First-principles data

Formula & Space group & Case & Functional & Remark & Result & measured \\
\hline
CuGeP2 & I-42d & - & HSE12 & without LO-TO splitting & highest phonon wavenumber at q = 0 (without LO–TO splitting) 376 cm⁻¹ & - \\
Zn2SnTe2Se2 & P2 & at 4 GPa & r²SCAN & - & d_max from Se to its first coordination shell 2.556 Å; volume change -8.284 % & - \\
NbAlSn2O6 & Pmm2 & - & r²SCAN & - & mean atomic volume 12.7 Å3/atom & - \\
Ni2LiAsP & Cmcm & - & LDA & doubtful: it includes the strain energy of another functional's geometry & formation energy referenced to the I4/mmm phases of LiNi2P2 and LiNi2As2 8.702 meV atom⁻¹ & - \\
full-Heusler SnPd2Hf & - & -0.8% biaxial strain in the (001) plane & r2SCAN+D3(BJ)+SOC & - & mean atomic volume 17.4 Å3/atom & - \\
La2PdIrIn4 & Amm2 & - & HSE12+SOC & - & D(E) averaged from about 0.2 eV below to about 0.2 eV above EF 0.460 states/eV per atom & - \\
ordered Mg0.4Hg0.6Te & I-4m2 & - & optB86b-vdW+U & - & theoretical smallest valence-to-conduction band gap at the same k-point 0.248 eV & - \\
NiSb2 (nickel diantimonide) & Fm-3m & on the lattice of PtSb2 & PBEsol+DMFT & - & maximum long-time d-shell magnetic moment in the paramagnetic phase 0.065 Bohr magnetons; maximum equal-time d-shell moment 0.981 Bohr magnetons; quasiparticle mass renormalisation 1.233 & - \\
BaYF5 & P4/mmm & - & r²SCAN & - & unit-cell edge length a 3.859 Å; c-axis length 6.627 Å; density 5.405 g/cm^3; nearest-neighbor distance averaged over all atoms 2.417 Å & - \\
Al2NbTi & P4/mmm & - & PBEsol+DMFT & - & maximum long-time d-shell magnetic moment in the paramagnetic phase 0.171 Bohr magnetons; maximum equal-time d-shell moment 1.718 Bohr magnetons; quasiparticle mass renormalisation 1.152 & - \\
Sr2CN2F2 & P-3m1 & - & SevenNet-l3i5 (machine-learned potential) & - & lowest zone-center optical phonon frequency (negative if imaginary) 72.45 cm⁻¹ & - \\
ordered SrTe0.25Se0.75 & R-3m & - & N12 & doubtful: it includes the strain energy of another functional's geometry & E_form -1.77 eV/atom & - \\
BiSrBS4 & C2/m & - & PBEsol & - & mean atomic volume 22.3 Å3/atom & - \\
ordered Mg0.75Cd0.25B2 & P6/mmm & - & LDA & doubtful: it includes the strain energy of another functional's geometry & formation energy referenced to the P6/mmm phases of MgB2 and CdB2 1.189 meV atom⁻¹ & - \\
Hf2PdAl3 & R-3m & - & SCAN & - & E_form -0.71 eV/atom & - \\
Sn3InLu2O6 & C2/m & -3% biaxial strain in the (010) plane & r²SCAN & - & d_max from O to its first coordination shell 2.233 Å; strain component in the direction normal to (010) 2.871 % & - \\
ReVAs & P4/nmm & - & PBEsol+DMFT & - & theoretical band gap 0.00 eV & - \\
A15 triniobium germanide & - & +3% uniaxial strain along [001] & PBEsol & - & theoretical band gap 0.00 eV & unstrained Nb3Ge (A15, Pm-3n): band gap = 0 eV (a metal, no gap) \\
Y2Hf2GeSi & P4mm & - & LDA & - & E_form -0.71 eV/atom & - \\
FeIr3 & P2/m & - & r2SCAN+rVV10 & - & D(E) averaged from about 0.4 eV below to about 0.4 eV above EF 0.808 states/eV per atom; largest atomic spin magnetic moment 3.256 Bohr magnetons & - \\
ordered GeS0.6Te0.4 & C2/m & - & SevenNet-l3i5 (machine-learned potential) & - & E_form -0.12 eV/atom & - \\
Pb3MgSeSTe2 & Pm & - & r²SCAN & - & average distance from the Pb site to its 4 nearest neighbors 3.067 Å & - \\
Ac4N2O3 & C2/m & - & PBEsol & - & unit-cell edge length a 12.58 Å; lattice parameter b 3.806 Å; c-axis length 9.679 Å; density 8.598 g/cm^3; nearest-neighbor distance averaged over all atoms 2.486 Å; lattice parameter β (conventional cell) 124.9 ° & - \\
V2TiC2 & R-3m & - & r²SCAN & - & D(E) averaged from about 0.2 eV below to about 0.2 eV above EF 0.330 states/eV per atom & - \\